bare W(110), reaction [C2H5O]* + HfI4 → I* + [C2H5O]HfI3 at a full inhibitor layer of ethanol (bound by EtOH → C2H5O* + ½ H2; 6.7 per nm²), 1.48 nm² cell by rev-vdW-DF2//r2SCAN+rVV10 (remark: not checked against measurements; a lower path may exist; from a constrained structure, not a true saddle; the top may be a constrained point on the way into the layer) -> saddle-point energy relative to the isolated reactants 0.65 eV
clean (100) surface of TiN, reaction Si2Cl6 → Si(SiCl3)Cl2* + Cl* at a full inhibitor layer of butanethiol (bound by BuSH → C4H9S* + ½ H2; 5.6 per nm²), lateral cell area: 1.78 nm² by optB88-vdW//r2SCAN+rVV10 (remark: not checked against measurements; from a constrained structure, not a true saddle; the reference layer relaxed to a lower form) -> saddle-point energy relative to the isolated reactants 3.03 eV, ΔE‡ (from the adsorbed state) 3.57 eV, transition-state energy difference between the inhibited and uninhibited surfaces (inhibited − uninhibited, each at its best site) 5.89 eV